Calculated properties

r²SCAN gives lithium azide (space group R3̄m) a volume of 10.8 Å³ per atom.
GGA-PBEsol predicts that Na₂CdSiSe₄ (space group I4̄2m) has a volume of 23.2 Å³ per atom.